Formula	System	Functional	Remark	Result
melt-quenched amorphous InGaZnO4 (quench rate 3 K/ps)	O atom (bonded to 2 In and 1 Zn; 3.02 Å from the defect) at interstitial H (charge +1; as a hydroxyl; nearest metals Ga at 2.5 Å, Ga at 2.6 Å, In at 2.6 Å, In at 2.7 Å and In at 2.7 Å)	HSE06 on r²SCAN geometries	such values missed their lab check; a learned potential made the glass	quadrupole coupling C_Q of ¹⁷O 4.63 MHz
a-SiO2 with a surface OH coverage of 4.1 per nm²	reaction O-[C4H12NSi]* + Hf(MeCp)2Me2 → O-Hf(MeCp)2Me* + [C4H12NSi]Me (Hf(MeCp)2Me2 = dimethylbis(methylcyclopentadienyl)hafnium) at a full inhibitor layer of bis(dimethylamino)dimethylsilane (bound by SiMe2(NMe2)2 + H* → SiC4H12N* + C2H7N; 2.1 per nm²), less one molecule per cell,, 10 Pa gas pressure, 1.45 nm² cell	transition-state theory on optB88-vdW//r²SCAN+rVV10	not checked against measurements; a higher saddle may lie on the way; from a constrained structure, not a true saddle; one patch of a glass that a learned potential made; the reference layer relaxed to a lower form; the slab has a lower form; the true top may be higher; with estimated vibrations	log10 of the rate constant of the reaction from the adsorbed state in s⁻¹ (250 °C) -16.0